Computed values

We ran r2SCAN+rVV10 on the band of the O-H stretch of weakly hydrogen-bonded OH bonded to Si (the lower in wavenumber of 2 such; one mode per cell) at the reacting site before the step O-Hf(C5H5)2Cl* + H2O → O-Hf(C5H5)2(OH)* + HCl (earlier: HfCp2Cl2 binds at O-H and loses Cl as HCl) on hydroxylated α-cristobalite SiO2(101) (single silanols, 4.9 OH/nm²) (computational cell 1.6 nm² in area) (remark: such values missed their lab check in r2SCAN+rVV10) and found that its harmonic frequency is 3674 cm⁻¹ and its harmonic band position after H → D exchange is 2677 cm⁻¹.